* Ba3NiO4 (space group I4/mmm, tetragonal): r2SCAN (remark: without LO-TO splitting) highest zone-center phonon frequency 589 cm⁻¹
* Ga3VO7 (space group R3m, rhombohedral), biaxially strained by +2% in the (11-20) plane: PBEsol (remark: without LO-TO splitting) highest zone-center phonon frequency 985 cm⁻¹
* Pd4Ni (space group I4/mmm, tetragonal), -2% uniaxial deformation along [110]: MACE-MPA-0 (machine-learned potential) (remark: without LO-TO splitting) highest zone-center phonon frequency 222 cm⁻¹
* In2SnBr2I2 (space group C2/m, monoclinic): PBEsol (remark: without LO-TO splitting) highest zone-center phonon frequency 119 cm⁻¹